Within PET-OMAD-S (machine-learned potential), Cu<sub>6</sub>IrPtRh<sub>4</sub> [Cm] is found to have a Debye characteristic temperature from elastic data of 368.3 K.
SnC5Si2 [Amm2] was studied in MACE-MPA-0 (machine-learned potential), where its G<sub>Hill</sub> equals 28.37 GPa, its aggregate Young's modulus Y (VRH) equals 76.18 GPa, its ν<sub>VRH</sub> equals 0.343, its polycrystalline longitudinal sound velocity equals 5.721 km s⁻¹, its isotropic aggregate V<sub>S</sub> equals 2.800 km s⁻¹ and its Debye characteristic temperature from elastic data equals 393.4 K.
HgI<sub>3</sub>Na [C2/m] was studied in r2SCAN meta-GGA, where its average distance between Na and its 6 nearest neighbours equals 3.213 Å.
ScSe<sub>2</sub>Zn [R-3m] (at the lattice parameters of MgScSe<sub>2</sub>) was studied in HISS (remark: without LO-TO splitting), where its ω<sub>max</sub>(Γ) equals 294 1/cm.